Calculated properties

With RPBE, we obtain for vanadium hemicarbide in Fd-3m (remark: doubtful: it includes the strain energy of another functional's geometry) a formation energy of -0.36 eV atom⁻¹. Experimentally, V2C (phase not stated) has a formation enthalpy of -0.512 eV/atom (298 K).